Within HSE06 on r2SCAN geometries, a Ga atom (neighbours O at 1.84, 1.85, 1.88 and 1.88 Å; nearest metal Ga at 2.97 Å; 4.73 Å from the defect) at an O vacancy (charge +1; the missing O was bonded to 2 Ga and 1 Zn; nearest metals Ga at 1.9 Å, Ga at 2.0 Å, Zn at 2.5 Å, Ga at 3.0 Å and Ga at 3.2 Å) in non-crystalline Ga-Zn oxide of metal composition Ga:Zn = 5:1 (remark: not checked against measurements; a learned potential made the glass; this method's Ga and In couplings were 30 to 70% too small in two measured radicals; the isotropic part lacks core polarization; this form is never the stable one in HSE06) is found to have an isotropic ⁶⁹Ga hyperfine coupling of 63.6 MHz, a principal ⁶⁹Ga hyperfine value (smallest in size) of 60.5 MHz, a principal ⁶⁹Ga hyperfine value (middle in size) of 61.2 MHz and a principal ⁶⁹Ga hyperfine value (largest in size) of 69.2 MHz.
Within LAK on r2SCAN geometries, a Ga atom (neighbours O at 1.83, 1.84, 1.84 and 1.92 Å; nearest metal Zn at 3.16 Å; 2.75 Å from the defect) at interstitial H (charge 0; as H on metal; nearest metals Zn at 1.8 Å, Ga at 2.7 Å, Zn at 2.8 Å, Ga at 3.1 Å and Ga at 3.2 Å) in amorphous InGaZnO₄ quenched at 3 K/ps (remark: a learned potential made the glass; the isotropic part lacks core polarization; this form is never the stable one in HSE06) is found to have an isotropic ⁶⁹Ga hyperfine coupling of -21.3 MHz, a principal ⁶⁹Ga hyperfine value (smallest in size) of -20.6 MHz, a principal ⁶⁹Ga hyperfine value (middle in size) of -21.7 MHz and a principal ⁶⁹Ga hyperfine value (largest in size) of -21.7 MHz.
Within HSE06 on r2SCAN geometries, a Ga atom (neighbours O at 1.84, 1.84 and 1.85 Å; nearest metal Ga at 3.03 Å; 1.67 Å from the defect) with the most spin in its sphere at an O vacancy (charge +1; the missing O was bonded to 3 Ga; nearest metals Ga at 1.7 Å, Ga at 1.9 Å, Ga at 2.1 Å, Ga at 3.0 Å and Ga at 3.5 Å) in amorphous Ga₂O₃ (a-Ga₂O₃) (remark: not checked against measurements; a learned potential made the glass; this method's Ga and In couplings were 30 to 70% too small in two measured radicals; the isotropic part lacks core polarization; this form is never the stable one in HSE06) is found to have an isotropic ⁶⁹Ga hyperfine coupling of 1720 MHz, a principal ⁶⁹Ga hyperfine value (smallest in size) of 1654 MHz, a principal ⁶⁹Ga hyperfine value (middle in size) of 1657 MHz and a principal ⁶⁹Ga hyperfine value (largest in size) of 1847 MHz.